| formula | symmetry | method | magnetization M [μB/atom] |
|---|---|---|---|
| Na$_{3}$AgGaVO$_{4}$ | R3m | DFT-r2SCAN | 0.0 |